First-principles data

According to HSE06, a Sb substitutional on Mg (Sb_Mg) (next to 3 Se and 1 Te) in Mg2Cd4Se3Te3 (Cm) (sublattice concentration 1/6) has a calculated widest gap near the Fermi level of 0.877 eV, a calculated gap between filled and empty levels of 0.766 eV, a net spin moment of the cell of 1 μB and a largest spin moment on one atom of 0.395 μB. At the PBEsol level, the Ti2CuH2 (100) surface (I4/mmm) (7.8 Å thick) shows a work function of 3.92 eV. According to rev-vdW-DF2, a 2D sheet of Sb6S4Te5 (remark: doubtful) has an electron affinity of 4.49 eV. At the PBEsol level, ordered AlAs0.6Sb0.4 (R3m) (remark: without LO-TO splitting) shows a highest zone-center phonon of 371 cm-1. According to HSE06, CaLa2ZrO6 (R-3) has a calculated band gap of 5.93 eV. According to DD-RSH-CAM, Cr substituting for Mg (site 1 of 2) in Mg3V2O8 (Cmce) (1 in 6) has a calculated widest gap near the Fermi level of 3.090 eV, a calculated gap between filled and empty levels of 0.111 eV and a net spin moment of the cell of 4 μB. Measurements on undoped Mg3V2O8 (Cmce) find an optical gap of 3.85 eV (fundamental absorption boundary, optical absorption). According to PBEsol, the Sc5ZrAu4 (110) surface (P4/mmm) (4.7 Å thick) has a surface energy of 1.25 J/m2. At the HSE06 level, the (110) surface of Cd2Mn3O8 (C2/m) (15.1 Å film) (remark: not the ground state) shows an ionization potential of 6.91 eV.